CdGeAsP [Cc] by r2SCAN → Cd 4d electron count per atom (filled states) 10, Cd 4d-band center vs. VBM (occupied states) -8.57 eV, Ge 4s electron count per atom (filled states) 1.3, Ge 4s-band center vs. VBM (occupied states) -9.79 eV, Ge 4p electron count per atom (filled states) 2.4, As 4s electron count per atom (filled states) 1.7
BaBi2S4 [Cmcm] by r2SCAN + spin-orbit coupling → magnitude of the valence-band spin splitting 0.00 meV, valence-band spin-splitting constant 0.00 eV Å, conduction-electron spin splitting 0.00 meV, SOC-induced spin-splitting parameter α (conduction band) 0.00 eV Å
La2CuFeO6 [C2/m] by r2SCAN+U → magnetization M 0.30 Bohr magnetons per atom
ScTiCu [P4/nmm] by r2SCAN → scandium electric field gradient (V_zz) -3.01 ×10²¹ V/m², asymmetry parameter of the electric field gradient at Sc 0.00, magnitude of C_Q(Sc) 16.0 MHz, highest ν_NQR(Sc) 3.43 MHz, titanium electric field gradient (V_zz) 2.49 ×10²¹ V/m², asymmetry parameter of the electric field gradient at Ti 0.00
URuSb [P-62m] by r2SCAN → Ru–Sb nearest-neighbor distance 2.77 Å, U–Ru nearest-neighbor distance 3.00 Å
K3Bi(PO4)2 [P21/m] by r2SCAN → P 3p electron count per atom (filled states) 1.1, P 3p-band center vs. VBM (occupied states) -4.64 eV, O 2p electron count per atom (filled states) 5.1, O 2p-band center vs. VBM (occupied states) -2.39 eV
MgCu9Sb2 [R-3m] by r2SCAN → Cu 3d electron count per atom (filled states) 9.8, Cu 3d-band center vs. E_F (occupied states) -3.08 eV, Sb 5s electron count per atom (filled states) 1.8, Sb 5s-band center vs. E_F (occupied states) -9.33 eV, Sb 5p electron count per atom (filled states) 3.7, Sb 5p-band center vs. E_F (occupied states) -3.91 eV
pyrochlore lutetium stannate by r2SCAN → Lu 5d electron count per atom (filled states) 1.1, Lu 5d-band center vs. VBM (occupied states) -2.64 eV, Lu 4f electron count per atom (filled states) 14, Lu 4f-band center vs. VBM (occupied states) -2.20 eV, Sn 5s electron count per atom (filled states) 0.6, Sn 5s-band center vs. VBM (occupied states) -6.26 eV